Simulation summary

Crystal, Space group, Case, Method, Remark, Result
alpha-quartz silicon dioxide, -, "Zr–Cu defect pair (Zr_Si–Cu_i), lowest-energy configuration for each charge state", r2SCAN, not checked against measurements, "lowest principal elastic dipole moment at charge +1 and E_F = E_v (positive sign: defect expands the lattice) 1.5 eV; second-largest principal value of the elastic dipole tensor P_ij at q = +1 with the Fermi level at the valence band edge (positive sign for expansion) 5.5 eV; highest elastic dipole principal value for the defect with charge +1, Fermi level at the top of the valence band (expansion positive) 12.2 eV"
monoclinic HfO2, P21/c, "Si on Hf's site next to Ti on Hf's site, in its lowest form at each charge", HSE06, the spin is unsure; not checked against measurements, "lowest principal elastic dipole moment at charge -2 and E_F = E_v (positive sign: defect expands the lattice) -4.4 eV; second-largest principal value of the elastic dipole tensor P_ij at q = -2 with the Fermi level at the valence band edge (positive sign for expansion) 0.5 eV; highest elastic dipole principal value for the defect with charge -2, Fermi level at the top of the valence band (expansion positive) 9.6 eV"